## a-SiO₂ surface with OH coverage of 4.1 nm⁻², etch step (*O)2SiF2 + NH3(g) → (*O)SiF2(NH2) + *OH (NH3 breaking the Si-O back bond; once the site has reacted with 1 HF), site: Si, initial bonds: F 1.57 Å, F 1.58 Å, O 1.59 Å, O 1.61 Å, bond broken: 1.59 Å, cell area: 1.45 nm²
HSE06-D3(BJ)//r2SCAN+rVV10 with a ωB97M-V cluster correction results
remark: not checked against measurements; one patch of a glass that a learned potential made; one site of one small amorphous model; other bonds change too; the surface is metastable, as it has a lower form
relative energy of the product (separated reactants = 0): 0.06 eV